MgAu2In (Fm-3m) by GGA-PBEsol => lowest optical phonon frequency at Γ (imaginary shown as negative) 67.94 cm⁻¹
Pt₄Ag₃ (I4/mmm, #139) by SevenNet-l3i5 (machine-learned potential) => lowest optical phonon frequency at Γ (imaginary shown as negative) 30.93 cm⁻¹
C15 CaPt₂ by MACE-MPA-0 (machine-learned potential) => lowest optical phonon frequency at Γ (imaginary shown as negative) 72.18 cm⁻¹
TlCuBrI (P3m1, #156) by r²SCAN => lowest optical phonon frequency at Γ (imaginary shown as negative) 18.82 cm⁻¹
C2H3AuClN (P21/m), at 1 GPa by SevenNet-l3i5+D3(BJ) (machine-learned potential) => lowest optical phonon frequency at Γ (imaginary shown as negative) 30.84 cm⁻¹
HfTa₄C₄P (I4/mmm, #139) by MACE-MPA-0 (machine-learned potential) => lowest optical phonon frequency at Γ (imaginary shown as negative) 68.37 cm⁻¹
BaNiPb₂ (Cmcm, #63) by GGA-PBEsol => lowest optical phonon frequency at Γ (imaginary shown as negative) 22.56 cm⁻¹
Ba₂SrCl₆ (P6̄2m, #189) by SevenNet-l3i5 (machine-learned potential) => lowest optical phonon frequency at Γ (imaginary shown as negative) 42.38 cm⁻¹
Y4LuSb5 (I4/m) by MACE-MPA-0 (machine-learned potential) => lowest optical phonon frequency at Γ (imaginary shown as negative) 54.19 cm⁻¹
Ti₂NbAl₅ (I4/mmm, #139) by GGA-PBEsol => lowest optical phonon frequency at Γ (imaginary shown as negative) 155.3 cm⁻¹
CrCuAl (I4mm, #107) by MACE-MPA-0 (machine-learned potential) (remark: not the ground state; doubtful: it relaxed to a cell whose proportions differ from the given one's by over 8%) => lowest optical phonon frequency at Γ (imaginary shown as negative) 157.0 cm⁻¹
C₂H₁₀N₂O₅ (P2₁2₁2, #18), external pressure of 2 GPa by PET-MAD-S 1.6+D3(BJ) (machine-learned potential) => lowest optical phonon frequency at Γ (imaginary shown as negative) 69.03 cm⁻¹
CoAl₈ (I4/mmm, #139) by EAM (force field) => lowest optical phonon frequency at Γ (imaginary shown as negative) 139.1 cm⁻¹
Nb2VMo (P4/mmm) by GGA-PBEsol => lowest optical phonon frequency at Γ (imaginary shown as negative) 119.6 cm⁻¹
V5MnFe4 (P4/mmm) by r²SCAN (remark: doubtful) => lowest optical phonon frequency at Γ (imaginary shown as negative) 84.20 cm⁻¹
SrIn2S4 (I422) by PET-MAD-S 1.6 (machine-learned potential) => lowest optical phonon frequency at Γ (imaginary shown as negative) 55.43 cm⁻¹